First-principles data

[r2SCAN+rVV10] Si(111) with one H on each top Si atom, etch step (*Si)SiF3 + HCl(g) → *SiH + SiClF3(g) (HCl breaking the last Si-Si back bond; once the site has reacted with 2 HF), lateral cell area of 1.15 nm² (remark: other bonds change too; the product probably lies well above its usual form): Si-H distance of the newly formed bond in the product = 1.51 Å
[PBEsol ΔSCF on r2SCAN geometries] monoclinic HfO2(010) between Pt(111) electrodes, Pt atom (bonded to 1 O at 2.12 Å and 9 Pt at 2.74 to 2.86 Å; in the electrode's outer plane) in a stack (remark: atoms' shifts narrowly missed their lab check; one small model of the interface): Pt 4f BE shift vs. the electrode-interior average = 0.33 eV, initial-state ΔBE(Pt 4f) vs. mean line in the electrode interior = 0.27 eV, Pt 4f BE shift due to final-state effects, relative to the mean BE inside the electrode = 0.06 eV
[PBEsol] LiIr (P-6m2) (remark: not checked against measurements): aa component of the squared intraband plasma frequency, (ħω_p,aa)² = 75.5 eV², (ħω_p,c)² = 0.267 eV²
[r2SCAN+rVV10] amorphous SiC:H dielectric whose H atomic fraction is 42% (represented by Si₄₀C₄₄H₆₀), one N2 molecule, TS geometry at one supercell's bottleneck, centred 1.39 Å from the nearest atom of the empty host, with a closest N–H contact of 2.11 Å (remark: the glass is a bond-switching model): QTAIM charge of the molecule = -0.06 e, intramolecular bond length = 1.113 Å, max. glass-atom displacement = 1.48 Å, deformation energy of the glass = 0.48 eV
[r2SCAN+rVV10] pyrrole adsorbed on amorphous HfO2 with 6.7 OH per nm², molecular adsorption, coverage 0.84 nm⁻² (remark: not checked against measurements; one small patch, and a learned potential made the glass): E_slab+ads − E_slab − E_ads,free = -0.88 eV
[PBE0-D3(BJ)//ωB97M-V] the gas-phase reaction Mo(OEt)4 → MoH(OEt)3 + MeCHO (remark: not checked against measurements; the saddle lies below the separated products): one-step enthalpy of the transition state relative to the reactants at 298 K = 124.3 kJ mol⁻¹
[HSE06 on r2SCAN geometries] amorphous In-Ga-Zn oxide (In:Ga:Zn = 5:1:6), In atom (with a share of the trapped electrons; neighbours O at 2.09, 2.12, 2.19 and 2.25 Å; nearest metal Zn at 3.02 Å; 2.27 Å from the defect) at an O vacancy (charge 0; the missing O was bonded to 2 In and 2 Zn; nearest metals Zn at 2.1 Å, In at 2.3 Å, Zn at 2.3 Å, In at 2.5 Å and Zn at 2.9 Å) (remark: such values missed their lab check, which had only other elements; a learned potential made the glass; it may ionize in a larger cell): ¹¹⁵In quadrupolar coupling constant C_Q = 211 MHz, electric field gradient asymmetry parameter = 0.77
[r2SCAN] amorphous InGaZnO₄ (a-InGaZnO₄), O atom (bonded to 1 In and 3 Ga; 2.93 Å from the defect) at an O vacancy holding one H (charge -1; as H on metal; the missing O was bonded to 2 In, 1 Ga and 1 Zn; nearest metals Zn at 1.6 Å, Ga at 2.2 Å, In at 2.4 Å, Ga at 3.1 Å and In at 3.3 Å) (remark: such values missed their lab check; a learned potential made the glass; metals trap two of the electrons, and in HSE06 such forms are almost never as stable as charge +1; the sign means little, as η is near 1): oxygen-17 quadrupolar coupling C_Q = 3.02 MHz, electric field gradient asymmetry parameter = 0.92